OH-terminated amorphous SiO<sub>2</sub> (4.1 OH nm⁻²), band of the O-H stretch of hydrogen-bonded OH bonded to Si (the higher in wavenumber of 2 such; one mode per cell) at the reacting site before the step O-H* + SiMe3(NEt2) → O-SiMe2(NEt2)* + CH4, cell area 1.5 nm² | GGA-PBEsol (remark: not checked against measurements; one small patch, and a learned potential made the glass; rough, from few k-points) | absolute IR intensity A per cell (E ∥ surface, both directions summed) 650 km/mol